Simulation summary

Within DFT (PBEsol), the (001) surface plane of Bi4Ti in C2/c, no. 15 (4.5 Å film) is found to have a specific surface energy of 0.56 J/m^2.
The (110) surface of ScNi2Zn in P4/mmm (11.0 Å film) was studied in DFT (r2SCAN), where its specific surface energy equals 1.35 J/m^2.
The (100) surface plane of Al2Au3 in Pnma, no. 62 (6.0 Å film) was studied in r2SCAN+D4, where its specific surface energy equals 1.25 J/m^2.
The (100) surface of In2Se5 in I4/m (10.9 Å film) was studied in MS0 (remark: doubtful: it includes the strain energy of another functional's geometry), where its specific surface energy equals 0.16 J/m^2.
The (110) surface plane of IrRhW2 in P4/mmm, no. 123 (7.7 Å film) was studied in SG4 (remark: doubtful: it includes the strain energy of another functional's geometry), where its specific surface energy equals 3.74 J/m^2.
The (001) surface plane of FeMn2 in C2/c, no. 15 (5.9 Å film) was studied in MEAM (force field), where its specific surface energy equals 1.55 J/m^2.
Within hybrid DFT (HSE06), the (101) surface plane of AgCa5Pd4 in P4/mmm, no. 123 (10.3 Å film) (remark: doubtful: it includes the strain energy of another functional's geometry) is found to have a specific surface energy of 1.09 J/m^2.
The (10-10) surface plane of Ag2In3La3Rh in P-62m, no. 189 (19.5 Å film) was studied in PET-OMAD-S (machine-learned potential), where its specific surface energy equals 0.80 J/m^2.
Within rev-vdW-DF2, the (11-20) surface plane of CNb2Si in P6_3/mmc, no. 194 (8.0 Å film) (remark: doubtful: it includes the strain energy of another functional's geometry) is found to have a specific surface energy of 2.75 J/m^2.
The (110) surface plane of Fe4Hf3Ta in P4/mmm, no. 123 (6.5 Å film) was studied in DFT (r2SCAN), where its specific surface energy equals 2.30 J/m^2.
Within r2SCAN+SOC, the (001) surface of GaO in P41212 (6.7 Å film) is found to have a specific surface energy of 1.72 J/m^2.
Within DFT (r2SCAN), the (010) surface of Ba2CaTaO6 in C2/m (11.9 Å film) (remark: doubtful: it includes the strain energy of another functional's geometry) is found to have a specific surface energy of 1.09 J/m^2.